| Formula | Space group | System | Theory | Specific surface energy [J m-2] |
|---|---|---|---|---|
| AlGaO3(10-11) surface | R-3 | 8.1 Å film | SevenNet-l3i5+D3(BJ) (machine-learned potential) | 2.02 |